Computed values

According to DFT-r2SCAN, tetragonal TiSn2O6(100) surface in P-421m, tetragonal has an E_surf of 1.25 J/m^2.

At the DFT-r2SCAN level, the (10-10) surface of LuScO3 in P63cm shows an E_surf of 1.37 J/m^2.

At the DFT-r2SCAN level, tetragonal V2FeB2(201) surface in P4/mbm, tetragonal shows an E_surf of 3.29 J/m^2.

According to DFT-r2SCAN, monoclinic Ta2NiAs(11-2) surface in P21/m, monoclinic (non-spin-polarized) has an E_surf of 1.81 J/m^2.

At the DFT-r2SCAN level, monoclinic NiGa7Al24N32(100) surface in Cm, monoclinic shows an E_surf of 2.14 J/m^2.

At the r2SCAN+rVV10 level, the (100) surface of Li2HfO3 in C2/m shows an E_surf of 0.81 J/m^2.

According to DFT-r2SCAN, hexagonal PrEu(0001) surface in P-6m2, hexagonal has an E_surf of 0.65 J/m^2.

At the DFT-r2SCAN level, the (151) surface of HfTaB3 in Cmcm shows an E_surf of 3.29 J/m^2.

According to DFT-r2SCAN, tetragonal TiBe4(211) surface in I4/mmm, tetragonal has an E_surf of 2.40 J/m^2.

According to DFT-r2SCAN, hexagonal Ba5Sb3(11-20) surface in P63/mcm, hexagonal has an E_surf of 0.52 J/m^2.

According to DFT-r2SCAN, orthorhombic Si2Se(001) surface in Pmmn, orthorhombic has an E_surf of 0.08 J/m^2.

According to DFT-r2SCAN, hexagonal Zr2Fe12P7(10-10) surface in P-6, hexagonal has an E_surf of 1.85 J/m^2.